Q: What does hybrid DFT (HSE06) give for ordered Sr₂InAg₃Sn₁.₅Ge₂.₅ (space group Fmm2)?
A: The formation energy is -0.3 eV/atom.

Task: estimate the hybrid DFT (HSE06) result for NaAgPbSe₂ (space group P2/c).
Answer: formation energy -0.6 eV/atom

Q: What does MACE-MPA-0 (machine-learned potential) give for FeSi (space group P6/mmm)?
A: The formation energy is -0.3 eV/atom.
Experiment gives FeSi (P213) a formation enthalpy of -78 kJ/mol.

Task: estimate the hybrid DFT (HSE06) result for V₂Ru (space group P-3m1).
Answer: formation energy -0.5 eV/atom

Q: What does MACE-MPA-0 (machine-learned potential) give for Au5Ge (space group R32)?
A: The formation energy is 0.0 eV/atom.

Task: estimate the DFT (r2SCAN) result for Au₅Si (space group Amm2).
Answer: formation energy 0.1 eV/atom

Q: What does rev-vdW-DF2 give for Ta2HfS4Te2 (space group P3m1)?
A: The formation energy is -0.9 eV/atom.

Q: What does vdW-DF2 give for Hf₄AuC₂As (space group P-6m2) (remark: doubtful: it includes the strain energy of another functional's geometry)?
A: The formation energy is -0.8 eV/atom.